Calculated properties

Ba2ZnSn2 (space group C2/m, no. 12)
functional: r²SCAN
volume: 33 Å^3/atom

ScAuZn2 (space group Fm-3m, no. 225)
functional: r²SCAN
interband contribution to ε2 at 0.5 eV: 19
interband contribution to ε2 at 0.75 eV: 14
interband contribution to ε2 at 1 eV: 13
interband contribution to ε2 at 1.25 eV: 12
interband contribution to ε2 at 1.5 eV: 18
interband contribution to ε2 at 2 eV: 20

Ni2PdPt8 (space group C2/m, no. 12)
functional: r²SCAN
magnetization M: 0.4 μ_B/atom

LaTaON2 (space group P21/c)
functional: r²SCAN
m*h,∥c: 1.8 m_0
mh* (∥ a): 2.4 m_0
hole eff. mass (b direction): 2.6 m_0

MgZn2S3 (space group Cmc21, no. 36)
functional: r²SCAN
hole eff. mass (b direction): 1.4 m_0
m*h,∥c: 1.4 m_0
mh* (∥ a): 1.5 m_0

CrGeSe3 (space group P21/m, no. 11)
functional: r²SCAN
antiferromagnetic ordering temperature: 376 K
molecular-field ordering temperature: 572 K
ΘCW: 106 K
spin wave (SW) bandwidth WSW: 146 meV
maximum magnon velocity: 45 km/s
magnon velocity (minimum): 6.4 km/s

Ni6PdPt3 (space group P21/m)
functional: r²SCAN
volume: 13 Å^3/atom

EuBN2 (space group R-3c, no. 167)
functional: r²SCAN
plasma energy: 0.57 eV
Fermi-surface rms average of vF: 0.78 ×10⁵ m/s
λ × ρ0: 124 ×10⁻¹⁶ Ω m²
minimum plasma frequency: 0.48 eV
largest principal value of ωp: 0.72 eV
resistivity × MFP along the best axis: 77.7 ×10⁻¹⁶ Ω m²